First-principles data

ωB97X run on rhombohedral In2S2Se (R-3m) finished: theoretical band gap = 5.21 eV
M06-HF run on cubic Ba-Au-Bi compound Ba2AuBi (Fm-3m), keeping the Ba2AuSb lattice finished: theoretical band gap = 4.85 eV
DFT-LDA run on Hf3ZrO8 (P-43m) finished: theoretical band gap = 4.16 eV
AM05 run on tetragonal MgInAlSe4 (magnesium indium aluminum selenide) (I-4), (110)-plane biaxial strain: +1.5%, cell clamped out of plane finished: theoretical band gap = 1.73 eV
MS0 run on tetragonal Ti-Ir-Cu compound Ti4IrCu (P4/mmm) finished: theoretical band gap = 0.00 eV
vdW-DF run on hexagonal Ti-Pt-Au-In compound Ti2PtAuIn2 (P-6m2) finished: theoretical band gap = 0.00 eV
HSE06 hybrid DFT run on tetragonal ordered Mg0.5Cd0.25Zn0.25O (I-42m) finished: theoretical band gap = 2.99 eV
HSE06 hybrid DFT run on rhombohedral RbLaIn2Cl6 (rubidium lanthanum indium chloride) (R3), (10-10) in-plane biaxial strain of +0.8% finished: theoretical band gap = 4.42 eV
HSE06 hybrid DFT run on cubic Ti-Ni-Cu-Al compound TiNiCuAl (F-43m) finished: theoretical band gap = 0.00 eV
DFT-LDA run on SrAg2PtGe (I4mm) finished: theoretical band gap = 0.00 eV
r2SCAN+D3(BJ) run on rhombohedral Ti-Cu-Al compound Ti2CuAl3 (R-3m), (11-20) in-plane biaxial strain of +2.25% finished: theoretical band gap = 0.00 eV
HSE06 hybrid DFT run on rhombohedral Mg2ScWO6 (magnesium scandium tungsten oxide) (R3) (remark: doubtful: the run may have ended in a false, metastable or unconverged electronic or spin state) finished: theoretical band gap = 0.00 eV
optB88-vdW run on rhombohedral AuSiAs (R3m), uniaxially strained by +3% along [11-20], zero transverse strain finished: theoretical band gap = 0.83 eV
PBEsol+DMFT run on TiAl (P4/mmm), on the lattice of MnAl finished: theoretical band gap = 0.00 eV; vs experiment: unstrained TiAl (phase not stated): band gap 0 eV (metallic, no gap)
r2SCAN meta-GGA run on tetragonal Ti-Pd-In compound Ti2PdIn (P4/mmm) finished: theoretical band gap = 0.00 eV
optB86b-vdW run on hexagonal Ti6SeO5 (P-62m), (10-10) in-plane biaxial strain of -2% finished: theoretical band gap = 0.00 eV
PBE0 run on Pt2P3N (P21), -4.5% uniaxial strain along [010] finished: theoretical band gap = 1.39 eV
r2SCAN meta-GGA run on rhombohedral NaGeP (R3m) finished: theoretical band gap = 0.89 eV
DFT (PBEsol) run on monoclinic ordered Cs0.25Rb0.75PbI3 (Pm) finished: theoretical band gap = 2.33 eV
HISS run on Cu2SiSe3 (Imm2) (remark: doubtful) finished: theoretical band gap = 1.00 eV
MS2 run on hexagonal vanadium metal (P6/mmm) finished: theoretical band gap = 0.00 eV; vs experiment: V (phase not stated): band gap 0 eV (metallic, no gap)
HSE06 hybrid DFT run on orthorhombic PbSnS2 (lead tin sulfide) (Pmmn), keeping the PbSnSe2 lattice finished: theoretical band gap = 0.85 eV; vs experiment: unstrained PbSnS2 (Pnma): optical gap 1.05 eV
HSE06 hybrid DFT run on Cs3RbBr4 (Cmmm) finished: theoretical band gap = 5.42 eV
r2SCAN+D3(BJ) run on orthorhombic Na3HF2 (Immm) finished: theoretical band gap = 5.16 eV